Crystal  Symmetry  Case  Theory  Remark  Magnetization M [Bohr magnetons per atom]
MnAlSi  P4/nmm, No. 129  -  GGA-PBEsol  -  0.54
Co3Ni3Cu  P63/m  (0001) surface, 10.0 Å film  GGA-PBEsol  -  0.99
NaCrF6  Fm-3m, No. 225  (001) facet, 12.2 Å thin film  r2SCAN+rVV10  -  0.12
CoPt2Ni4  R3m, No. 160  (11-20) facet, 6.5 Å thin film  r2SCAN meta-GGA  -  0.89
YFeCrSi2  I-4m2, No. 119  (100) facet, 5.8 Å thin film  WC  -  0.68
LaU3As4  Pm-3m, No. 221  -  r2SCAN+SOC  doubtful: the cells may be in different spin or electronic states, so their differences needn't come from the stated change  0.90
MnFe3Co  Cmmm, No. 65  (100) facet, 7.9 Å thin film  HISS  doubtful: the cells may be in different spin or electronic states, so their differences needn't come from the stated change  2.70
Hf5VNb2Co4  I4/mmm, No. 139  -  HSE06 hybrid DFT  -  0.48
Na4NpO5  I4/m, No. 87  -  r2SCAN meta-GGA  -  0.10
Ca3CuN2S  P4/mmm, No. 123  -  HISS  -  0.14
HfFeRhAl  F-43m, No. 216  (110) facet, 4.3 Å thin film  GGA-PBEsol  -  0.25
NdCuAl3  I4mm, No. 107  -  PBEsol+U+SOC  -  0.61
Fe5PtPdNi3  Amm2, No. 38  (010) facet, 3.6 Å thin film  SOGGA  -  1.79
FeRhS4  P21/c, No. 14  (010) facet, 11.0 Å thin film  v2-sregTM  -  0.16
Ir2Co3Ag  P3m1  (11-20) surface, 5.3 Å film  r2SCAN meta-GGA  -  1.21
CrGeO4  I41md  (110) surface, 8.8 Å film  HSE06 hybrid DFT  -  0.33
RbMoBr6  R-3m  -  DFT-LDA  -  0.12
Sr3MnNi2O9  P-3m1, No. 164  -  vdW-DF2  -  0.19
NbCr  Pm-3m  (110) surface, 4.3 Å film  GGA-PBEsol  -  0.66
TiPt2Al  -  film, in (110) orientation,, thickness ~8 Å, In replacing the outermost Al atoms  r2SCAN meta-GGA  -  0.18
TaNb2Co9  -  film, in (0001) orientation,, ~12 Å thick, indexed on the ordered crystal's axes, outermost Co replaced by Pt  r2SCAN meta-GGA  -  0.28
Tb2Co2Al  Immm  -  GGA-PBEsol  doubtful: a reported test of magnetic order or of stability may not show what is said of it  2.45
TaVSi  P-62m  -  r2SCAN meta-GGA  -  0.41
MnGa2S4  R3m  -  DFT-LDA  -  0.60
NiCu3  P-6m2, No. 187  -  HSE06 hybrid DFT  doubtful: the run may have ended in a false, metastable or unconverged electronic or spin state  0.14
CoGe (cobalt monogermanide)  R-3m, No. 166  -  HSE06 hybrid DFT  -  0.50
Ir2Co  C2/m  (100) surface, 14.0 Å film  SOGGA  -  0.65
RuCo2Cu2Al5  Amm2, No. 38  -  GGA-PBEsol  -  0.03
Nb2V2S5Te3  Pm  -  r2SCAN+D3(BJ)  -  0.33
ZrTiVSe6  Cm, No. 8  -  rVV10  -  0.13
RuCoNiCu2Al5  Amm2  -  HSE12s  -  0.11
FeCoAu4  Pm  -  r2SCAN meta-GGA  -  0.88